DFT results

At the r²SCAN level, RbReF8 [P4/nmm] shows a hole eff. mass (ab plane) of 24 m_e.